{"formula": "In₃Al₂GaSb₆", "sg": "P31m, No. 157", "case": "(0001) plane strained biaxially by +0.75%", "xc": "PBEsol", "atomic volume [Å³/atom]": 32.0}
{"formula": "Sr2AgAuNi2Si4", "sg": "C222", "xc": "r²SCAN+rVV10", "atomic volume [Å³/atom]": 18.0}